First-principles data

compound & space group & system & theory & remark & highest optical phonon frequency at Γ [cm^-1] \\
\hline
Co$_{2}$Sn$_{3}$Pb & Fmm2 & under 8 GPa & PET-OMat-S (machine-learned potential) & without LO-TO splitting & 238 \\